Calculated properties

compound & space group & system & functional & volume of the crystal at 1200 K, by ab initio dynamics [Å³ per atom] \\
\hline
triclinic Sc2S3 & P-1 & temperature: 1200, phases: crystal & r²SCAN & 22.27 \\